tetragonal ScMn2B2 (space group I4/mmm, #139), no spin by r2SCAN meta-GGA -> volume 10 Å³/atom
triclinic Ca5Mn2O4(OH)8 (space group P-1, #2) by r²SCAN+U+rVV10 -> largest atomic moment 3.30 μB, magnetisation 0.00 T, lead of parallel spins over the best other order -41 meV per magnetic atom
Ca4SeS3 (space group Cmmm) by r²SCAN+rVV10 -> theoretical band gap 2.6 eV
orthorhombic YAcS3 (space group Cmcm, #63) by HSE06 hybrid DFT -> theoretical least direct gap 2.30 eV
LuMnMo2ReO12 (space group R3) by r²SCAN+U -> volume 21 Å³/atom
orthorhombic SrLu2O4 (space group Pnma, #62) by DFT (PBEsol) -> magnetic moment 0.0 μB/atom
tetragonal Ti2AgCd (space group P4/mmm, #123) by optB86b-vdW -> formation energy 0.0 eV/atom
orthorhombic Ra2CdAs2 (space group Ibam, #72) by r²SCAN+rVV10 -> formation energy -1.0 eV/atom
hexagonal SmVO4 (space group P6222, #180) by r2SCAN meta-GGA -> formation energy -3.2 eV/atom
monoclinic NaTl4O2I (space group C2/c, #15) by r²SCAN+rVV10 -> cohesive energy 3.03 eV/atom
tetragonal BiAcTe (space group I4/mmm, #139) by DFT (PBE) -> density 8.72 g/cm³, energy above competing phases -66 meV/atom, cohesive energy 4.08 eV/atom, states at Fermi level 0.16 per eV per atom
Hf5Tl (space group P-62m) by r2SCAN meta-GGA -> volume 22 Å³/atom
tetragonal KLaTiO4 (space group P4/nmm, #129) by DFT (PBE) -> density 4.73 g/cm³, energy above competing phases 4 meV/atom, cohesive energy 6.25 eV/atom
orthorhombic BeCO3 (space group Fddd, #70) by HSE06 hybrid DFT -> theoretical band gap 7.7 eV
monoclinic Ni(ClO2)2Cl2 (space group C2/m, #12) by r²SCAN+U -> volume 19 Å³/atom
Mn2IrPd (space group P4/mmm) by DFT (PBE) -> volume 14 Å³/atom